Computed values

amorphous SiO2 with 4.1 OH per 100 Å² of surface, reaction O-H* + Ru(C6H6)(chd) → O-Ru(C6H6)(chd·H)* (Ru(C6H6)(chd) = (benzene)(1,3-cyclohexadiene)ruthenium) at a full inhibitor layer of acetic acid (bound by AcOH + OH* → C2H3O2* + H2O; 3.4 per nm²), 1.45 nm² periodic slab model; r2SCAN+rVV10 (remark: a spectator ligand has slipped on or left its metal; one patch of a glass that a learned potential made; the slab has a lower form); reacting H-C distance at the transition state: 2.06 Å; reacting Ru-O distance at the transition state: 2.37 Å; reacting O-H distance at the transition state: 1.42 Å; reacting Ru-C distance at the transition state: 2.21 Å
amorphous HfO2 with 6.7 OH per 100 Å² of surface, reaction O-H* + HfCp2Me2 → O-Hf(C5H5)2Me* + CH4 (HfCp2Me2 = bis(cyclopentadienyl)dimethylhafnium) at a full inhibitor layer of aniline (bound by aniline + OH* → C6H6N* + H2O; 4.2 per nm²), less one molecule per cell,, 1.19 nm² periodic slab model; r2SCAN+rVV10 (remark: one patch of a glass that a learned potential made); reacting H-C distance at the transition state: 1.50 Å; reacting Hf-O distance at the transition state: 2.25 Å; reacting O-H distance at the transition state: 1.11 Å; reacting Hf-C distance at the transition state: 2.57 Å